acetylacetone (enol) adsorbed on graphite(0001), coverage 0.77 per nm², intact / r2SCAN+rVV10 / shortest nonbonded distance from adsorbate H to surface C: 2.82 Å